DFT results

When an O atom (bonded to 1 Ga and 2 Zn; 3.70 Å from the defect) at an O vacancy holding two H (charge +2; as one H on metal and a hydroxyl; the missing O was bonded to 1 In, 1 Ga and 2 Zn; nearest metals Ga at 1.9 Å, Zn at 2.0 Å, Zn at 2.2 Å, In at 3.1 Å and Ga at 3.5 Å) in amorphous In-Ga-Zn-O (In:Ga:Zn = 1:3:6) is calculated with LAK on r2SCAN geometries (remark: such values missed their lab check; a learned potential made the glass), the quadrupole coupling C_Q of ¹⁷O is 3.78 MHz.